DFT results

HSE06 with spin–orbit coupling predicts that the Al0.5Ga0.5As–GaP0.6875Sb0.3125 heterointerface, pseudomorphic on GaAs0.8125P0.1875(001) has a conduction band offset of the second layer with respect to the first layer of 0.053 eV, a valence band offset of the first layer with respect to the second layer of -0.468 eV, a calculated Eg(first layer) of 1.890 eV and a calculated Eg(second layer) of 1.475 eV.
HSE06 with spin–orbit coupling gives the AlAs0.875Sb0.125–AlAs heterointerface, pseudomorphic on GaAs(001) a conduction band offset of the second layer with respect to the first layer of 0.046 eV, a valence band offset of the first layer with respect to the second layer of 0.301 eV, a calculated Eg(first layer) of 1.624 eV and a calculated Eg(second layer) of 1.971 eV.
HSE06 with spin–orbit coupling predicts that the Si0.75Ge0.25–Si0.40625Ge0.59375 heterointerface, pseudomorphic on Si0.25Ge0.75(001) has a conduction band offset of the second layer with respect to the first layer of 0.329 eV, a valence band offset of the first layer with respect to the second layer of -0.173 eV, a calculated Eg(first layer) of 0.704 eV and a calculated Eg(second layer) of 0.860 eV.
a dielectric-dependent hybrid with spin–orbit coupling predicts that the β-Al0.5In0.25Ga1.25O3–β-Al0.5Ga1.5O3 heterointerface, pseudomorphic on β-Al0.5In0.25Ga1.25O3(001) has a conduction band offset of the second layer with respect to the first layer of 0.177 eV, a calculated Eg(first layer) of 5.105 eV and a calculated Eg(second layer) of 5.294 eV.
HSE06 with spin–orbit coupling gives the In0.625Al0.375P–In0.625Ga0.375P heterointerface, pseudomorphic on GaAs(110) a conduction band offset of the second layer with respect to the first layer of -0.123 eV, a valence band offset of the first layer with respect to the second layer of -0.194 eV, a calculated Eg(first layer) of 2.078 eV and a calculated Eg(second layer) of 1.761 eV.
HSE06 with spin–orbit coupling gives the In0.0625Ga0.9375As0.875Sb0.125–Al0.25Ga0.75As heterointerface, pseudomorphic on GaAs(001) a conduction band offset of the second layer with respect to the first layer of 0.257 eV, a valence band offset of the first layer with respect to the second layer of 0.392 eV, a calculated Eg(first layer) of 0.975 eV and a calculated Eg(second layer) of 1.623 eV.
HSE06 with spin–orbit coupling predicts that the In0.1875Ga0.8125As0.4375Sb0.5625–InAs heterointerface, pseudomorphic on GaSb(110) has a conduction band offset of the second layer with respect to the first layer of -0.356 eV, a valence band offset of the first layer with respect to the second layer of 0.449 eV, a calculated Eg(first layer) of 0.161 eV and a calculated Eg(second layer) of 0.253 eV.
HSE06 with spin–orbit coupling predicts that In0.3125Al0.6875P/Al0.1875Ga0.8125P on AlP(001) has a conduction band offset of the second layer with respect to the first layer of 0.324 eV, a valence band offset of the first layer with respect to the second layer of -0.148 eV, a calculated Eg(first layer) of 2.031 eV and a calculated Eg(second layer) of 2.207 eV.